Calculated properties

N6OP4(011) in #58 was studied in r2SCAN meta-GGA, where its ionization potential (IP) equals 7.26 eV.

Within r2SCAN meta-GGA, the (011) surface of InOF in Fddd is found to have an ionization potential (IP) of 7.31 eV.